Within MACE-MPA-0+D3(BJ) (machine-learned potential), rhombohedral Pt2MgCaO6 (R3, no. 146) is found to have an elastic constant C44 of 74.26 GPa, a Poisson's ratio (Hill average) of 0.349, a longitudinal speed of sound in a polycrystal of 5.588 km/s, a transverse speed of sound in a polycrystal of 2.693 km/s and an elastic Debye temperature of 399.8 K.

orthorhombic Ti2Hf2N3 (Imm2, no. 44) was studied in OFR2 (remark: doubtful: it includes the strain energy of another functional's geometry), where its energy of formation equals -1.7 eV/atom.